First-principles data

- alpha-Mn3O4, N(O), 1 in 16: PBE (remark: not the ground state) ΔE_sub 2.70 eV
- ZnS [I-4m2], neutral Zn vacancy, under -1.2% of biaxial strain in the (001) plane, 32-atom cell: PBE (remark: doubtful: the moment doesn't fit the electron count, so bands are partly filled on this k-mesh) total spin magnetic moment of the cell 0.889 μ_B, largest on-site spin moment 0.093 μ_B
- ordered Cd0.5Zn0.5Se [Cm, #8], (010) face, 4.1 Å film: PBEsol surface energy per unit area 0.28 J m⁻²
- PtSnS4 [P3m1, #156], Pt(S)^{×} (site 4 of 4), 24-atom cell, from the pure elements: rev-vdW-DF2 defect formation energy 1.74 eV
- Li8SeS3O16 [P1, #1]: PBEsol electron effective mass 1.71 m_0
- CaSrGe [Pnma, #62]: HSE06@PBE calculated direct band gap 0.880 eV
- W3TaS4Se4 [P3m1, #156], In(W) (site 3 of 3), 1 in 9: SevenNet-0 (machine-learned potential) (remark: doubtful: it includes the strain energy of another functional's geometry) ΔE_sub 2.66 eV
- matlockite-type SrFCl: PBE cell parameter a 4.165 Å, c 7.054 Å; vs measured: a = 4.126 Å (PbFCl type)